Computed values

cubic TaCoNiPt [#216] by HSE06 (remark: without LO-TO splitting) -> highest phonon wavenumber at q = 0 (without LO–TO splitting) 222 cm-1
hexagonal YGaGe [#194] by HSE06 (remark: without LO-TO splitting) -> highest phonon wavenumber at q = 0 (without LO–TO splitting) 271 cm-1
Fe7Ni [P2/m] by MACE-MPA-0 (machine-learned potential) (remark: without LO-TO splitting) -> highest phonon wavenumber at q = 0 (without LO–TO splitting) 259 cm-1
InGaNSb [P3m1] by SevenNet-0 (machine-learned potential) (remark: doubtful: it relaxed to a cell whose proportions differ from the given one's by over 8%; without LO-TO splitting) -> highest phonon wavenumber at q = 0 (without LO–TO splitting) 387 cm-1
rhombohedral RbCrSe2 [#166] by WC (remark: without LO-TO splitting) -> highest phonon wavenumber at q = 0 (without LO–TO splitting) 255 cm-1
RuAuF6 [P-31c] by PBEsol (remark: without LO-TO splitting) -> highest phonon wavenumber at q = 0 (without LO–TO splitting) 611 cm-1
BaEuAg2Cu2Ge4 [C222] by r2SCAN (remark: without LO-TO splitting) -> highest phonon wavenumber at q = 0 (without LO–TO splitting) 217 cm-1
monoclinic HfTaO4 [#12] by PET-OMat-S (machine-learned potential) (remark: without LO-TO splitting) -> highest phonon wavenumber at q = 0 (without LO–TO splitting) 840 cm-1